[r2SCAN+rVV10] antipolar orthorhombic (Pbca) ZrO2 with Y on 9.38% of the cation sites and V on 9.38% of the cation sites, stress-free, one quasi-random Zr26Y3V3O64 cell: CN_eff(Y) = 6.8, average length of bonds to Y = 2.267 Å, CN_eff(Zr) = 6.7, average length of bonds to Zr = 2.145 Å, CN_eff(V) = 4.7, average length of bonds to V = 1.877 Å